Relaxed structures from a DFT study of Ni(CH3CH(CH2)NC(CH3)NCH(CH3)CH3)(iPr-amd) adsorbed on Ni/Si-terminated NiSi(010) (axes b < a < c)

They can include metastable forms and reference structures, such as a clean host or a free molecule. Learned potentials proposed many of the starting structures, and made any amorphous part.

A slab (C16H33N4Ni61Si60), relaxed in rev-vdW-DF2 with the first 48 atoms held:
174
Lattice="15.2252 0 0 -4.7476 11.3801 0 0 0 25" pbc="T T F"
Ni 6.304 1.151 6
Ni 13.917 1.151 6
Ni 0.941 2.584 6
Ni 8.554 2.584 6
Si 3.21 2.788 6
Si 10.822 2.788 6
Si -1.292 3.429 6
Si 6.32 3.429 6
Ni 2.184 4.944 6
Ni 9.797 4.944 6
Ni 4.434 6.378 6
Ni 12.046 6.378 6
Si -0.91 6.582 6
Si 6.702 6.582 6
Si 2.2 7.222 6
Si 9.813 7.222 6
Ni -1.936 8.738 6
Ni 5.677 8.738 6
Ni 0.314 10.171 6
Ni 7.926 10.171 6
Si 2.582 10.375 6
Si 10.195 10.375 6
Si -1.92 11.015 6
Si 5.693 11.015 6
Si 4.785 0.365 7.682
Si 12.397 0.365 7.682
Si 0.283 1.005 7.682
Si 7.895 1.005 7.682
Ni 2.552 1.209 7.682
Ni 10.164 1.209 7.682
Ni 4.801 2.643 7.682
Ni 12.414 2.643 7.682
Si 0.665 4.158 7.682
Si 8.277 4.158 7.682
Si 3.775 4.798 7.682
Si 11.388 4.798 7.682
Ni -1.569 5.003 7.682
Ni 6.044 5.003 7.682
Ni 0.681 6.436 7.682
Ni 8.294 6.436 7.682
Si 4.157 7.952 7.682
Si 11.77 7.952 7.682
Si -0.345 8.592 7.682
Si 7.268 8.592 7.682
Ni 1.924 8.796 7.682
Ni 9.537 8.796 7.682
Ni -3.439 10.229 7.682
Ni 4.174 10.229 7.682
Si 3.098 2.884 9.229
Si 6.436 3.322 9.228
Si 6.594 6.676 9.236
Si 9.91 7.129 9.228
Si 10.097 10.474 9.229
Si -1.818 10.926 9.231
Ni 6.364 1.062 9.396
Ni 13.85 1.2 9.382
Ni 8.613 2.511 9.395
Ni 0.852 2.639 9.4
Si 10.891 2.72 9.444
Si -1.376 3.479 9.436
Ni 9.837 4.867 9.361
Ni 2.11 4.991 9.375
Ni 12.091 6.313 9.374
Ni 4.345 6.419 9.389
Si -0.855 6.509 9.437
Si 2.121 7.269 9.435
Ni -1.898 8.661 9.361
Ni 5.607 8.778 9.379
Ni 0.363 10.103 9.374
Ni 7.849 10.215 9.362
Si 2.63 10.3 9.411
Si 5.629 11.06 9.417
Ni 2.571 1.203 10.735
Ni 4.789 2.651 10.702
Ni 6.052 4.969 10.699
Ni 8.278 6.45 10.715
Ni 9.547 8.796 10.702
Ni -3.443 10.247 10.722
Si 4.718 0.392 10.93
Si 0.334 0.947 10.925
Si 8.209 4.193 10.941
Si 3.781 4.74 10.949
Si 11.687 7.99 10.922
Si 7.309 8.54 10.94
Si -0.359 8.621 11.126
Si 12.449 0.369 11.156
Si 7.883 0.969 11.205
Ni 10.179 1.155 11.231
Si 0.711 4.184 11.187
Si 11.368 4.858 11.151
Ni -1.569 4.956 11.24
Ni 0.639 6.466 11.241
Si 4.16 7.929 11.181
Ni 1.931 8.751 11.25
Ni 4.145 10.214 11.176
Ni 12.375 2.676 11.28
Ni 6.055 1.286 12.506
Ni 1.117 2.389 12.505
Si 3.412 2.71 12.541
Ni 9.521 5.178 12.534
Ni 4.668 6.13 12.468
Ni -2.172 8.903 12.486
Ni 8.188 9.931 12.533
Ni 14.094 0.991 12.554
Ni 8.292 2.712 12.579
Si 10.498 3.045 12.634
Si 6.133 3.635 12.603
Si 6.964 6.432 12.616
Ni 11.787 6.542 12.585
Si 9.646 7.517 12.627
Ni 5.846 8.498 12.594
Ni 0.044 10.3 12.563
Si 10.48 10.325 12.639
Si 5.97 10.724 12.637
Si -2.09 11.238 12.649
Ni 2.347 4.786 12.665
Si -1.179 6.762 12.683
Si 2.322 10.467 12.757
Si -1.077 3.293 12.858
Si 2.405 7.109 12.86
Ni 0.499 5.899 13.877
H 13.68 1.44 14.338
N 2.814 7.579 14.606
H 4.569 8.794 14.611
C 2.848 10.106 14.551
N 13.73 3.476 14.654
H -2.67 8.115 14.943
H -0.17 8.399 14.908
H 3.503 10.942 14.855
H 11.311 2.229 15.008
C 3.53 8.809 15.033
H 3.704 3.217 15.128
N 2.047 5.478 15.139
H 1.91 10.235 15.126
C 13.486 2.108 15.223
N -0.979 5.726 15.19
C 2.979 6.395 15.308
C -1.613 4.591 15.447
H 11.94 0.642 15.492
H 1.155 3.676 15.45
C 12.062 1.727 15.64
H 4.693 5.184 15.563
H 0.325 1.723 15.766
H 11.782 6.761 15.784
H 5.022 6.896 15.801
C -2.648 7.514 15.866
C -0.192 7.986 15.931
C 1.945 4.245 15.963
C 4.29 6.107 16
C 3.153 3.303 16.074
C -1.256 6.905 16.076
C -0.673 1.679 16.228
H 0.807 7.608 16.174
H 2.78 2.296 16.321
H 11.667 4.283 16.291
H 14.367 0.635 16.526
C 12.694 4.456 16.643
H -0.434 8.814 16.618
C 3.599 8.956 16.567
H 11.835 1.95 16.691
H -2.889 8.185 16.707
H 4.027 9.941 16.801
H 3.854 3.599 16.867
H 2.582 8.925 16.987
H -0.669 2.296 17.139
H 4.195 5.96 17.085
H -1.178 6.549 17.118
H 4.209 8.209 17.082
H 12.983 3.597 17.259
H 0.505 5.191 17.31
H 12.685 5.335 17.286
C 1.435 4.611 17.363
H 1.246 3.695 17.944
H 2.182 5.205 17.911

A slab (C16H33N4Ni61Si60), relaxed in rev-vdW-DF2 with the first 48 atoms held:
174
Lattice="15.2252 0 0 -4.7476 11.3801 0 0 0 25" pbc="T T F"
Ni 6.304 1.151 6
Ni 13.917 1.151 6
Ni 0.941 2.584 6
Ni 8.554 2.584 6
Si 3.21 2.788 6
Si 10.822 2.788 6
Si -1.292 3.429 6
Si 6.32 3.429 6
Ni 2.184 4.944 6
Ni 9.797 4.944 6
Ni 4.434 6.378 6
Ni 12.046 6.378 6
Si -0.91 6.582 6
Si 6.702 6.582 6
Si 2.2 7.222 6
Si 9.813 7.222 6
Ni -1.936 8.738 6
Ni 5.677 8.738 6
Ni 0.314 10.171 6
Ni 7.926 10.171 6
Si 2.582 10.375 6
Si 10.195 10.375 6
Si -1.92 11.015 6
Si 5.693 11.015 6
Si 4.785 0.365 7.682
Si 12.397 0.365 7.682
Si 0.283 1.005 7.682
Si 7.895 1.005 7.682
Ni 2.552 1.209 7.682
Ni 10.164 1.209 7.682
Ni 4.801 2.643 7.682
Ni 12.414 2.643 7.682
Si 0.665 4.158 7.682
Si 8.277 4.158 7.682
Si 3.775 4.798 7.682
Si 11.388 4.798 7.682
Ni -1.569 5.003 7.682
Ni 6.044 5.003 7.682
Ni 0.681 6.436 7.682
Ni 8.294 6.436 7.682
Si 4.157 7.952 7.682
Si 11.77 7.952 7.682
Si -0.345 8.592 7.682
Si 7.268 8.592 7.682
Ni 1.924 8.796 7.682
Ni 9.537 8.796 7.682
Ni -3.439 10.229 7.682
Ni 4.174 10.229 7.682
Si 3.07 2.92 9.195
Si 6.454 3.32 9.207
Si 6.567 6.689 9.218
Si 9.933 7.102 9.208
Si 10.075 10.484 9.205
Si -1.794 10.89 9.19
Ni 6.366 1.058 9.379
Ni 13.839 1.209 9.382
Ni 8.618 2.504 9.41
Ni 0.831 2.652 9.408
Si 10.901 2.708 9.446
Si -1.376 3.494 9.437
Ni 9.858 4.848 9.387
Ni 2.088 5.001 9.4
Ni 12.112 6.296 9.386
Ni 4.313 6.43 9.406
Si -0.834 6.502 9.445
Ni -1.885 8.636 9.368
Ni 5.588 8.78 9.397
Ni 0.366 10.086 9.383
Ni 7.836 10.217 9.368
Si 2.625 10.293 9.409
Si 5.616 11.059 9.416
Si 2.094 7.285 9.462
Ni 2.576 1.194 10.609
Ni 4.784 2.662 10.608
Ni 9.558 8.776 10.648
Ni -3.447 10.236 10.642
Ni 6.032 4.984 10.665
Ni 8.275 6.445 10.664
Si 4.708 0.409 10.898
Si 0.34 0.92 10.896
Si 8.182 4.202 10.927
Si 11.697 7.982 10.919
Si 7.325 8.518 10.911
Si 3.78 4.721 10.959
Si 12.488 0.37 11.178
Si 7.84 0.993 11.21
Ni 10.168 1.134 11.234
Si 11.405 4.893 11.196
Si 4.088 7.907 11.217
Si -0.376 8.65 11.184
Ni 4.111 10.215 11.175
Ni 12.396 2.671 11.284
Si 0.746 4.161 11.268
Ni -1.521 4.949 11.266
Ni 0.624 6.473 11.265
Ni 1.917 8.765 11.293
Ni 5.934 1.406 12.521
Ni 1.241 2.241 12.492
Si 10.436 3.051 12.534
Ni 9.494 5.204 12.511
Ni 4.637 6.114 12.52
Ni 5.848 8.452 12.538
Ni -2.247 8.995 12.516
Ni 8.235 9.879 12.506
Ni 14.171 0.849 12.595
Si 3.551 2.597 12.556
Ni 8.242 2.734 12.578
Si 6.132 3.732 12.612
Si 6.971 6.392 12.591
Ni 11.8 6.588 12.633
Si 9.65 7.537 12.614
Si 10.566 10.182 12.631
Ni -0.006 10.378 12.588
Si 6.007 10.668 12.565
Si -2.142 11.352 12.606
Ni 2.407 4.66 12.715
Si -1.179 6.838 12.725
Si -0.991 3.125 12.776
Si 2.257 10.614 12.769
Si 2.329 6.994 12.994
Ni 0.493 5.806 13.884
H 4.179 8.654 13.896
H 11.977 3.624 14.243
H 12.599 1.125 14.512
N -1.236 3.501 14.536
C 3.109 10.385 14.473
H 4.016 11.018 14.486
N 2.38 7.972 14.583
H 3.556 4.64 14.67
C 3.51 8.929 14.743
H -1.591 9.129 14.983
C 12.619 3.253 15.067
N 0.273 7.212 15.213
H 2.434 10.8 15.238
H 11.113 1.719 15.286
C 12.214 1.79 15.306
N 0.851 4.228 15.258
C -0.123 3.362 15.369
H -1.666 6.639 15.419
C 1.323 7.974 15.451
H -0.392 1.272 15.661
C 3.243 4.853 15.707
H 3.03 5.926 15.786
H 5.368 9.218 15.774
H 2.352 2.956 16.019
H 12.374 5.187 16.026
C -0.994 7.291 15.998
C -1.673 8.669 15.982
C 4.404 8.724 15.974
C 2.049 4.014 16.124
H 4.608 7.654 16.13
H -2.745 8.537 16.196
H 12.553 1.403 16.277
C -0.094 2.144 16.262
C 12.276 4.123 16.272
H 4.101 4.616 16.355
H 11.231 3.938 16.561
H 1.937 9.71 16.619
H 0.895 1.946 16.684
C 1.441 8.746 16.743
H -1.275 9.38 16.72
H 4 9.15 16.9
H -0.805 2.235 17.096
H 12.91 3.9 17.144
H 0.468 8.921 17.197
H -0.577 5.647 17.357
C -0.931 6.683 17.402
H 2.042 8.151 17.449
C 1.75 4.315 17.6
H 1.623 5.398 17.743
H -1.945 6.677 17.831
H 0.849 3.813 17.975
H -0.283 7.241 18.09
H 2.602 3.992 18.216

A slab (C16H33N4Ni61Si60), relaxed in rev-vdW-DF2 with the first 48 atoms held:
174
Lattice="15.2252 0 0 -4.7476 11.3801 0 0 0 25" pbc="T T F"
Ni 6.304 1.151 6
Ni 13.917 1.151 6
Ni 0.941 2.584 6
Ni 8.554 2.584 6
Si 3.21 2.788 6
Si 10.822 2.788 6
Si -1.292 3.429 6
Si 6.32 3.429 6
Ni 2.184 4.944 6
Ni 9.797 4.944 6
Ni 4.434 6.378 6
Ni 12.046 6.378 6
Si -0.91 6.582 6
Si 6.702 6.582 6
Si 2.2 7.222 6
Si 9.813 7.222 6
Ni -1.936 8.738 6
Ni 5.677 8.738 6
Ni 0.314 10.171 6
Ni 7.926 10.171 6
Si 2.582 10.375 6
Si 10.195 10.375 6
Si -1.92 11.015 6
Si 5.693 11.015 6
Si 4.785 0.365 7.682
Si 12.397 0.365 7.682
Si 0.283 1.005 7.682
Si 7.895 1.005 7.682
Ni 2.552 1.209 7.682
Ni 10.164 1.209 7.682
Ni 4.801 2.643 7.682
Ni 12.414 2.643 7.682
Si 0.665 4.158 7.682
Si 8.277 4.158 7.682
Si 3.775 4.798 7.682
Si 11.388 4.798 7.682
Ni -1.569 5.003 7.682
Ni 6.044 5.003 7.682
Ni 0.681 6.436 7.682
Ni 8.294 6.436 7.682
Si 4.157 7.952 7.682
Si 11.77 7.952 7.682
Si -0.345 8.592 7.682
Si 7.268 8.592 7.682
Ni 1.924 8.796 7.682
Ni 9.537 8.796 7.682
Ni -3.439 10.229 7.682
Ni 4.174 10.229 7.682
Si 3.076 2.909 9.213
Si 6.446 3.293 9.206
Si 6.563 6.687 9.21
Si 9.933 7.105 9.2
Si 10.079 10.496 9.204
Si -1.8 10.927 9.216
Ni 6.372 1.045 9.409
Ni 13.844 1.208 9.386
Ni 8.621 2.495 9.403
Si -1.381 3.485 9.447
Ni 9.848 4.849 9.364
Ni 2.088 4.997 9.383
Ni 12.104 6.306 9.378
Ni 4.316 6.411 9.393
Si -0.843 6.505 9.434
Si 2.112 7.274 9.441
Ni -1.884 8.657 9.367
Ni 5.591 8.787 9.374
Ni 0.367 10.099 9.379
Ni 7.836 10.219 9.352
Si 2.639 10.284 9.423
Si 5.62 11.07 9.426
Ni 0.834 2.672 9.452
Si 10.901 2.702 9.456
Ni 6.03 4.953 10.616
Ni 8.273 6.446 10.64
Ni 9.547 8.789 10.626
Ni -3.444 10.262 10.648
Ni 2.568 1.217 10.708
Ni 4.768 2.665 10.663
Si 4.713 0.406 10.921
Si 0.339 0.951 10.929
Si 8.19 4.199 10.912
Si 11.673 8.01 10.894
Si 7.315 8.523 10.9
Si 3.725 4.738 11.007
Si 12.452 0.337 11.166
Si 7.878 0.97 11.238
Si 11.355 4.859 11.174
Ni -1.599 4.964 11.2
Si 4.214 7.916 11.188
Si -0.366 8.667 11.162
Ni 4.144 10.208 11.202
Ni 10.188 1.14 11.266
Ni 12.378 2.655 11.308
Si 0.838 4.213 11.306
Ni 0.623 6.497 11.262
Ni 1.94 8.733 11.271
Ni 6.011 1.336 12.514
Ni 9.459 5.216 12.523
Ni 4.792 6.082 12.454
Ni -2.268 8.997 12.501
Ni 8.236 9.843 12.525
Ni 14.131 0.856 12.565
Ni 1.149 2.34 12.571
Si 3.474 2.63 12.561
Ni 8.273 2.744 12.57
Si 6.126 3.696 12.557
Si 7.069 6.4 12.624
Ni 11.674 6.602 12.589
Si -1.317 6.837 12.573
Si 9.544 7.585 12.627
Ni 5.912 8.448 12.598
Si 10.556 10.207 12.611
Ni 0.013 10.348 12.582
Si 10.48 3.063 12.652
Si 5.998 10.671 12.651
Si -2.096 11.328 12.674
Si 2.522 7.062 12.815
Si 2.303 10.463 12.755
Ni 2.45 4.774 12.942
Si -1.149 3.122 12.965
Ni -0.112 5.112 13.353
H 13.195 1.028 14.214
N 2.982 7.45 14.555
C 2.681 10.017 14.569
N 13.539 2.987 14.728
H -0.315 7.919 14.691
N 2.768 5.153 14.875
H 4.495 8.899 14.884
H -2.774 7.288 15.016
H 1.666 10.041 15.016
H 3.206 10.886 15.005
C 3.413 8.771 15.117
C 13.237 1.607 15.179
H 2.153 3.236 15.192
H 4.757 3.245 15.164
N -0.948 5.138 15.153
C 3.347 6.29 15.222
H 11.083 1.956 15.261
H 0.112 1.136 15.468
H 11.595 0.295 15.637
C -1.565 4.039 15.573
H 0.934 7.025 15.595
C -0.08 7.43 15.652
C 11.849 1.358 15.779
C 2.765 3.954 15.762
H 5.228 5.503 15.76
C 14.377 0.973 15.981
C 4.101 3.252 16.047
C -1.081 6.348 16.014
C -2.507 6.91 16.017
C 4.559 6.29 16.132
H 5.11 7.232 16.074
H 9.465 11.267 16.054
H 3.894 2.201 16.303
H 11.965 6.165 16.304
H -0.111 8.216 16.424
C 3.185 8.864 16.642
H -2.576 7.758 16.717
H 1.001 4.647 16.819
H 11.796 1.571 16.855
H 4.647 3.699 16.89
H 11.96 3.927 16.887
H 2.108 8.814 16.855
H 14.452 1.372 17.004
C 13.058 3.906 16.952
H -0.819 6.05 17.045
H 3.548 9.843 16.987
C 1.995 4.246 17.054
H 4.329 6.07 17.183
H 3.684 8.102 17.243
H 13.341 2.95 17.402
H 1.872 3.314 17.627
H -1.854 4.7 17.633
H 2.523 4.967 17.698

A slab (C16H33N4Ni61Si60), relaxed in rev-vdW-DF2 with the first 48 atoms held:
174
Lattice="15.2252 0 0 -4.7476 11.3801 0 0 0 25" pbc="T T F"
Ni 6.304 1.151 6
Ni 13.917 1.151 6
Ni 0.941 2.584 6
Ni 8.554 2.584 6
Si 3.21 2.788 6
Si 10.822 2.788 6
Si -1.292 3.429 6
Si 6.32 3.429 6
Ni 2.184 4.944 6
Ni 9.797 4.944 6
Ni 4.434 6.378 6
Ni 12.046 6.378 6
Si -0.91 6.582 6
Si 6.702 6.582 6
Si 2.2 7.222 6
Si 9.813 7.222 6
Ni -1.936 8.738 6
Ni 5.677 8.738 6
Ni 0.314 10.171 6
Ni 7.926 10.171 6
Si 2.582 10.375 6
Si 10.195 10.375 6
Si -1.92 11.015 6
Si 5.693 11.015 6
Si 4.785 0.365 7.682
Si 12.397 0.365 7.682
Si 0.283 1.005 7.682
Si 7.895 1.005 7.682
Ni 2.552 1.209 7.682
Ni 10.164 1.209 7.682
Ni 4.801 2.643 7.682
Ni 12.414 2.643 7.682
Si 0.665 4.158 7.682
Si 8.277 4.158 7.682
Si 3.775 4.798 7.682
Si 11.388 4.798 7.682
Ni -1.569 5.003 7.682
Ni 6.044 5.003 7.682
Ni 0.681 6.436 7.682
Ni 8.294 6.436 7.682
Si 4.157 7.952 7.682
Si 11.77 7.952 7.682
Si -0.345 8.592 7.682
Si 7.268 8.592 7.682
Ni 1.924 8.796 7.682
Ni 9.537 8.796 7.682
Ni -3.439 10.229 7.682
Ni 4.174 10.229 7.682
Si 3.111 2.91 9.222
Si 6.451 3.29 9.211
Si 6.561 6.681 9.193
Si 9.94 7.071 9.19
Si 10.062 10.499 9.187
Si -1.782 10.92 9.211
Ni 13.824 1.202 9.384
Ni 8.615 2.485 9.395
Ni 0.852 2.647 9.389
Si 10.889 2.69 9.446
Si -1.367 3.466 9.396
Ni 9.853 4.808 9.403
Ni 2.101 4.997 9.401
Ni 12.106 6.293 9.388
Ni 4.327 6.42 9.37
Si -0.848 6.53 9.412
Si 2.103 7.291 9.449
Ni -1.879 8.662 9.37
Ni 5.589 8.785 9.383
Ni 0.379 10.115 9.385
Ni 7.822 10.213 9.37
Si 5.601 11.07 9.435
Ni 6.405 1.045 9.478
Si 2.651 10.295 9.451
Ni 2.578 1.22 10.65
Ni 6.062 4.96 10.641
Ni 8.26 6.395 10.589
Ni 9.545 8.773 10.591
Ni -3.458 10.265 10.615
Ni 4.804 2.66 10.725
Si 0.332 0.947 10.903
Si 3.813 4.733 10.936
Si 11.669 8.015 10.877
Si 7.328 8.472 10.881
Si 4.729 0.415 10.964
Si 8.218 4.094 11.017
Ni -1.578 4.959 11.138
Si 12.487 0.343 11.183
Si 0.666 4.134 11.217
Si 11.341 4.807 11.22
Ni 0.613 6.459 11.245
Si 4.22 7.931 11.18
Si -0.354 8.722 11.188
Ni 4.115 10.194 11.226
Ni 10.231 1.142 11.257
Ni 12.375 2.642 11.272
Ni 1.939 8.764 11.299
Si 7.939 1.245 11.365
Ni 1.174 2.278 12.536
Ni 9.455 5.273 12.493
Ni 4.725 6.082 12.529
Si -1.332 6.876 12.491
Ni -2.306 9.037 12.486
Ni 8.236 9.833 12.475
Si 2.564 0.002 12.602
Ni 14.139 0.887 12.595
Ni 6.043 1.361 12.611
Si 6.099 3.707 12.57
Ni 2.356 4.68 12.602
Si 7.069 6.334 12.566
Ni 11.698 6.597 12.565
Si 2.498 6.902 12.637
Si 9.575 7.589 12.598
Ni 5.936 8.384 12.589
Si 10.546 10.222 12.601
Si 5.97 10.625 12.561
Si 3.481 2.642 12.652
Si -1.092 3.192 12.744
Ni -0.038 10.409 12.653
Si 10.607 2.979 12.8
Ni 8.34 2.924 13.02
Si 2.235 10.467 13.023
Ni 8.899 0.328 13.364
H 0.043 8.15 14.242
H 13.115 4.889 14.35
C 13.54 3.878 14.441
H 12.715 1.912 14.515
N 11.095 3.165 14.546
N 2.326 9.741 14.72
H -0.375 10.71 14.7
H 11.645 0.448 14.823
N 8.823 3.46 14.913
C 12.498 2.887 14.999
H 6.801 3.675 15.034
H 7.233 10.095 15.016
H -0.821 3.934 15.123
N 4.417 10.7 15.12
C 10.065 3.609 15.345
H 8.096 6.018 15.295
H 1.162 7.247 15.292
C 0.468 8.101 15.257
C 3.515 9.779 15.393
C 6.891 10.998 15.541
C 1.157 9.413 15.6
C 7.637 3.906 15.707
C 0.176 10.58 15.656
H 5.439 0.15 15.865
H 6.462 5.711 15.907
C 7.518 5.415 16.009
H -0.363 7.911 15.954
C 5.508 10.801 16.128
H 4.735 8.186 16.153
H 3.006 7.869 16.27
H 7.618 11.217 16.338
C 3.763 8.65 16.383
H -0.584 10.396 16.432
C 12.749 2.645 16.492
H 11.328 4.932 16.465
H 9.756 1.479 16.595
H 13.696 2.088 16.562
C 10.406 4.355 16.612
H 1.562 9.326 16.62
H 7.355 1.981 16.669
H 5.562 9.865 16.697
C 7.403 3.043 16.948
H 9.611 5.053 16.867
H 11.971 2.04 16.967
H 7.83 5.678 17.032
C 9.855 0.517 17.115
H 12.879 3.575 17.058
H 6.439 3.324 17.401
H 3.781 8.973 17.435
H 10.552 3.683 17.469
H 8.882 0.285 17.572
H 8.185 3.172 17.71
H 10.601 0.609 17.92
